Simulation summary

Within DFT (PBEsol), Bi2Sb2S3Te3 (Cm) is found to have a lowest zone-centre optic mode frequency (negative when imaginary) of -26.78 1/cm.
TiGeCSi (No. 156) was studied in MACE-MPA-0 (machine-learned potential) (remark: doubtful: it relaxed to a cell whose proportions differ from the given one's by over 8%), where its lowest zone-centre optic mode frequency (negative when imaginary) equals 107.3 1/cm.
Within PET-MAD-S 1.6 (machine-learned potential), SnGeSeTe (No. 160) (remark: doubtful: it relaxed to a cell whose proportions differ from the given one's by over 8%) is found to have a lowest zone-centre optic mode frequency (negative when imaginary) of 52.05 1/cm.
Ga4PAs2Sb (No. 8) was studied in PET-OMAD-S (machine-learned potential), where its lowest zone-centre optic mode frequency (negative when imaginary) equals 50.23 1/cm.
CdMnSe2 (No. 160) was studied in DFT (PBE), where its lowest zone-centre optic mode frequency (negative when imaginary) equals 39.27 1/cm.
Within DFT (PBEsol), Ti2BC (No. 11) is found to have a lowest zone-centre optic mode frequency (negative when imaginary) of 212.6 1/cm.
Within PET-MAD-S 1.6+D3(BJ) (machine-learned potential), GaAl4P4As (R3m) is found to have a lowest zone-centre optic mode frequency (negative when imaginary) of 58.08 1/cm.
CsNaF2 (No. 166) was studied in DFT (PBEsol), where its lowest zone-centre optic mode frequency (negative when imaginary) equals 88.22 1/cm.